DFT results

crystal  symmetry  system  theory  remark  work function Φ [eV]
HfTi2N2 (hafnium titanium nitride)  Immm  (010) surface plane, 4.1 Å thick  r2SCAN+SOC  -  2.87
Zr2TiN2 (zirconium titanium nitride)  C2/m  (010) surface plane, 4.6 Å thick  r²SCAN  -  3.13
Au6Ag2Ge (gold silver germanide)  Cmmm  (010) surface plane, 7.0 Å thick  GGA-PBEsol  -  5.02
MoReS3Se  P2/m  2D form, layer count 2  v2-sregTM  -  4.37
Cr-Ir compound CrIr  P4/mmm  (101) surface plane, 6.4 Å thick  GGA-PBEsol  doubtful  5.19
LaRhPdSbAs  -  (100)-oriented film, slab thickness of about 9 Å, indexed in the ordered cell, Rh atoms nearest the surface replaced with Cu  GGA-PBEsol  -  4.09
Mg4AgIn5  P4/mmm  (110) surface, 4.5 Å film  r²SCAN  -  3.98
CaY4Rh5  P4/mmm  (110) surface, 9.6 Å film  HSE  -  3.46
Ta3V2C5 (tantalum vanadium carbide)  I4/mmm  (110) surface plane, 4.3 Å thick  GGA-PBEsol  -  3.56
ZrMoSi (zirconium molybdenum silicide)  Pnma  (001) surface plane, 16.3 Å thick  DFT-LDA  -  4.30
Rh-Au-In compound RhAuIn4  P4/mmm  (101) surface plane, 7.4 Å thick  BEEF-vdW  -  4.24
Ti-Co compound Ti3Co2  P4/mmm  (110) surface plane, 6.2 Å thick  r²SCAN  doubtful  4.08